Compound & System & Theory & Remark & Result \\
\hline
gaseous Co(CO)(NO)(N2) & name: carbonyl(dinitrogen)(nitrosyl)cobalt & ωB97M-V without VV10//ωB97X-D3(BJ) & spin-contaminated & molecular dipole moment 3.29 D \\
isolated neutral H–Hf diatomic system & lowest electronic state found, positive if the Hf end is positive & scalar-relativistic r2SCAN & - & dipole at 0.7 Å internuclear separation 0.52 D; dipole at 0.8 Å internuclear separation 0.69 D; dipole at 0.9 Å internuclear separation 0.78 D; dipole at 1 Å internuclear separation 0.80 D; dipole at 1.1 Å internuclear separation 0.78 D; dipole at 1.2 Å internuclear separation 0.74 D \\